First-principles data

Task: estimate the HSE06-D3(BJ)//r²SCAN+rVV10 with a CCSD(T) cluster correction result for the etch step (*O)SiF2(CH3) + HF(g) + H2O(g) → *OH + H2O(g) + SiF3(CH3)(g) (HF breaking the last Si-O back bond, with H2O as the proton's relay) on α-cristobalite SiO₂(101) at a single-silanol coverage of 4.9 groups/nm² (1.63 nm² slab model) (remark: r2SCAN+rVV10 missed its lab check on barriers).
Answer: reaction barrier measured from the adsorbed initial state 1.01 eV, TS energy relative to isolated reactants -0.23 eV, E(TS) − E(adsorbed products) 0.70 eV and ΔE_overall (maximum of later-state minus earlier-state energy, incl. desorption) 1.30 eV

Task: estimate the rev-vdW-DF2//r²SCAN+rVV10 result for the etch step (*Ge)GeHF2 + HCl(g) → *GeH + GeHClF2(g) (HCl breaking the last Ge-Ge back bond) on Ge(111), with one H on each top Ge atom (1.25 nm² cell) (remark: r2SCAN+rVV10 missed its lab check on barriers).
Answer: reaction barrier measured from the adsorbed initial state 1.50 eV, TS energy relative to isolated reactants 1.24 eV and E(TS) − E(adsorbed products) 1.35 eV

Q: What does ωB97M-V//r²SCAN+rVV10 give for the reaction PHC(CH3)3* → PH2* + CH2C(CH3)2(g) (β-hydride elimination; the group's β H atom goes to the P atom that bore the alkyl) at the two atoms of one dimer (Si-PHC(CH3)3 and Si-H) on otherwise H-passivated Si(001)-2×1 surface (lateral cell area of 2.36 nm²) (remark: not checked against measurements; a lower path may exist; a structure isn't fully relaxed)?
A: The activation energy barrier (E_a) is 3.07 eV and the reverse activation barrier measured from the adsorbed final state is 2.18 eV.